Ir3Si2 [P-3m1], Mn substituting for Ir (11-fold site), 1 in 18 by MACE-MPA-0 (machine-learned potential) → ΔE_sub 0.95 eV
Fe3Pt [P63/mmc], (10-10) surface, 11.2 Å film by r2SCAN → near-Fermi-level density of states (DOS, window half-width ≈ 0.2 eV) 0.776 states/eV per atom, spin polarization P close to the Fermi level -64.62 %, largest single-site spin moment (m_max) 3.241 μB